Crystal	Symmetry	Functional	Result
Rh1 Sc1 Zr2	Immm, No. 71	r2SCAN	plasma energy ħω_p 4.17 eV; √⟨v_F²⟩ 4.09 ×10⁵ m/s; product of resistivity and mean free path 12.4 ×10⁻¹⁶ Ω m²; lowest Drude plasma frequency 3.36 eV; largest intraband plasma frequency 5.14 eV; figure of merit ρλ along the optimal transport axis 8.58 ×10⁻¹⁶ Ω m²
Ag6 Al1	I4/mmm, No. 139	r2SCAN	plasma energy ħω_p 7.22 eV; √⟨v_F²⟩ 11.3 ×10⁵ m/s; product of resistivity and mean free path 11.3 ×10⁻¹⁶ Ω m²; lowest Drude plasma frequency 7.14 eV; largest intraband plasma frequency 7.26 eV; figure of merit ρλ along the optimal transport axis 10.7 ×10⁻¹⁶ Ω m²
LuPd2Ge	Pnma	r2SCAN	plasma energy ħω_p 2.54 eV; √⟨v_F²⟩ 4.01 ×10⁵ m/s; product of resistivity and mean free path 32.5 ×10⁻¹⁶ Ω m²; lowest Drude plasma frequency 2.18 eV; largest intraband plasma frequency 3.12 eV; figure of merit ρλ along the optimal transport axis 21.9 ×10⁻¹⁶ Ω m²
Co2 Nb1 Zn1	P4/mmm, No. 123	r2SCAN	plasma energy ħω_p 3.34 eV; √⟨v_F²⟩ 3.35 ×10⁵ m/s; product of resistivity and mean free path 16.0 ×10⁻¹⁶ Ω m²; lowest Drude plasma frequency 3.17 eV; largest intraband plasma frequency 3.42 eV; figure of merit ρλ along the optimal transport axis 15.5 ×10⁻¹⁶ Ω m²
Ca6 Ge2 N1 O1	Fm-3m, No. 225	r2SCAN	plasma energy ħω_p 2.76 eV; √⟨v_F²⟩ 3.57 ×10⁵ m/s; product of resistivity and mean free path 26.6 ×10⁻¹⁶ Ω m²
Ni9 Sn2 V1	P4/mmm, No. 123	r2SCAN	plasma energy ħω_p 2.01 eV; √⟨v_F²⟩ 2.13 ×10⁵ m/s; product of resistivity and mean free path 27.9 ×10⁻¹⁶ Ω m²; lowest Drude plasma frequency 1.58 eV; largest intraband plasma frequency 2.20 eV; figure of merit ρλ along the optimal transport axis 24.1 ×10⁻¹⁶ Ω m²
Ta6RuGa	Pm-3	r2SCAN	plasma energy ħω_p 4.03 eV; √⟨v_F²⟩ 4.32 ×10⁵ m/s; product of resistivity and mean free path 13.5 ×10⁻¹⁶ Ω m²
Ca2AgGa7	P-4m2	r2SCAN	plasma energy ħω_p 4.77 eV; √⟨v_F²⟩ 8.75 ×10⁵ m/s; product of resistivity and mean free path 19.8 ×10⁻¹⁶ Ω m²; lowest Drude plasma frequency 2.37 eV; largest intraband plasma frequency 5.59 eV; figure of merit ρλ along the optimal transport axis 14.7 ×10⁻¹⁶ Ω m²
Cu7Ag	P4/mmm	r2SCAN	plasma energy ħω_p 8.51 eV; √⟨v_F²⟩ 11.0 ×10⁵ m/s; product of resistivity and mean free path 7.68 ×10⁻¹⁶ Ω m²; lowest Drude plasma frequency 8.47 eV; largest intraband plasma frequency 8.59 eV; figure of merit ρλ along the optimal transport axis 7.52 ×10⁻¹⁶ Ω m²
H1 In2 Ti6	Fm-3m, No. 225	r2SCAN	plasma energy ħω_p 2.28 eV; √⟨v_F²⟩ 2.14 ×10⁵ m/s; product of resistivity and mean free path 21.8 ×10⁻¹⁶ Ω m²
Am6 O12 V1	R-3, No. 148	r2SCAN	plasma energy ħω_p 0.69 eV; √⟨v_F²⟩ 0.72 ×10⁵ m/s; product of resistivity and mean free path 81.3 ×10⁻¹⁶ Ω m²; lowest Drude plasma frequency 0.67 eV; largest intraband plasma frequency 0.72 eV; figure of merit ρλ along the optimal transport axis 79.1 ×10⁻¹⁶ Ω m²
Co1 Ni6 Pt5	Immm, No. 71	r2SCAN	plasma energy ħω_p 5.45 eV; √⟨v_F²⟩ 3.48 ×10⁵ m/s; product of resistivity and mean free path 7.60 ×10⁻¹⁶ Ω m²; lowest Drude plasma frequency 5.25 eV; largest intraband plasma frequency 5.60 eV; figure of merit ρλ along the optimal transport axis 7.42 ×10⁻¹⁶ Ω m²
Ba2GdCu3O7	Pmmm	r2SCAN	plasma energy ħω_p 2.18 eV; √⟨v_F²⟩ 3.53 ×10⁵ m/s; product of resistivity and mean free path 38.1 ×10⁻¹⁶ Ω m²; lowest Drude plasma frequency 0.50 eV; largest intraband plasma frequency 3.28 eV; figure of merit ρλ along the optimal transport axis 17.9 ×10⁻¹⁶ Ω m²
La1 Ru3 Si2	P6/mmm, No. 191	r2SCAN	plasma energy ħω_p 2.43 eV; √⟨v_F²⟩ 3.81 ×10⁵ m/s; product of resistivity and mean free path 34.2 ×10⁻¹⁶ Ω m²; lowest Drude plasma frequency 1.90 eV; largest intraband plasma frequency 3.25 eV; figure of merit ρλ along the optimal transport axis 20.4 ×10⁻¹⁶ Ω m²
Al1 Mg2 Rh2	P4/mbm, No. 127	r2SCAN	plasma energy ħω_p 4.32 eV; √⟨v_F²⟩ 7.13 ×10⁵ m/s; product of resistivity and mean free path 20.8 ×10⁻¹⁶ Ω m²; lowest Drude plasma frequency 2.76 eV; largest intraband plasma frequency 6.39 eV; figure of merit ρλ along the optimal transport axis 10.2 ×10⁻¹⁶ Ω m²
Al1 In2 Pd3 Zr3	Amm2, No. 38	r2SCAN	plasma energy ħω_p 2.58 eV; √⟨v_F²⟩ 3.85 ×10⁵ m/s; product of resistivity and mean free path 29.0 ×10⁻¹⁶ Ω m²; lowest Drude plasma frequency 0.92 eV; largest intraband plasma frequency 4.26 eV; figure of merit ρλ along the optimal transport axis 10.6 ×10⁻¹⁶ Ω m²
Y2Sc4Au3C3	C2/c	r2SCAN	plasma energy ħω_p 2.20 eV; √⟨v_F²⟩ 2.34 ×10⁵ m/s; product of resistivity and mean free path 26.9 ×10⁻¹⁶ Ω m²; lowest Drude plasma frequency 2.04 eV; largest intraband plasma frequency 2.30 eV; figure of merit ρλ along the optimal transport axis 24.6 ×10⁻¹⁶ Ω m²
Pd2 Sc1 Si2	P4/nmm, No. 129	r2SCAN	plasma energy ħω_p 4.76 eV; √⟨v_F²⟩ 5.29 ×10⁵ m/s; product of resistivity and mean free path 12.3 ×10⁻¹⁶ Ω m²; lowest Drude plasma frequency 4.52 eV; largest intraband plasma frequency 4.87 eV; figure of merit ρλ along the optimal transport axis 11.2 ×10⁻¹⁶ Ω m²
Cr2 Ir3 Mg1	P4/mmm, No. 123	r2SCAN	plasma energy ħω_p 4.27 eV; √⟨v_F²⟩ 3.92 ×10⁵ m/s; product of resistivity and mean free path 12.5 ×10⁻¹⁶ Ω m²; lowest Drude plasma frequency 2.40 eV; largest intraband plasma frequency 4.94 eV; figure of merit ρλ along the optimal transport axis 9.68 ×10⁻¹⁶ Ω m²
Mg2 Ni3 Si1	P63/mmc, No. 194	r2SCAN	plasma energy ħω_p 3.67 eV; √⟨v_F²⟩ 4.04 ×10⁵ m/s; product of resistivity and mean free path 16.7 ×10⁻¹⁶ Ω m²; lowest Drude plasma frequency 2.98 eV; largest intraband plasma frequency 4.76 eV; figure of merit ρλ along the optimal transport axis 10.2 ×10⁻¹⁶ Ω m²
Mn1 Sc1 Si2 Zr1	C2/m, No. 12	r2SCAN	plasma energy ħω_p 1.58 eV; √⟨v_F²⟩ 1.99 ×10⁵ m/s; product of resistivity and mean free path 42.0 ×10⁻¹⁶ Ω m²; lowest Drude plasma frequency 1.33 eV; largest intraband plasma frequency 1.93 eV; figure of merit ρλ along the optimal transport axis 28.1 ×10⁻¹⁶ Ω m²
P2 Y3	Pnma, No. 62	r2SCAN	plasma energy ħω_p 1.55 eV; √⟨v_F²⟩ 2.10 ×10⁵ m/s; product of resistivity and mean free path 46.4 ×10⁻¹⁶ Ω m²; lowest Drude plasma frequency 1.14 eV; largest intraband plasma frequency 1.96 eV; figure of merit ρλ along the optimal transport axis 30.4 ×10⁻¹⁶ Ω m²
In1 Ni2 Sc1	Fm-3m, No. 225	r2SCAN	plasma energy ħω_p 5.42 eV; √⟨v_F²⟩ 5.39 ×10⁵ m/s; product of resistivity and mean free path 9.15 ×10⁻¹⁶ Ω m²
VNi7	Fm-3m	r2SCAN	plasma energy ħω_p 3.44 eV; √⟨v_F²⟩ 2.38 ×10⁵ m/s; product of resistivity and mean free path 11.7 ×10⁻¹⁶ Ω m²; spin polarization of the current -8 %